When SrPdGa3 in Cmcm, #63 is calculated with DFT (PBEsol), the atomic volume is 19.9 A^3/atom. When Cd3Zn3C2Te2 in Cmm2, #35 ((001)-plane biaxial strain: +1.2%) is calculated with DFT (PBE), the longest Te bond length in the first coordination shell is 2.926 Å and the (001) out-of-plane strain is -1.100 %.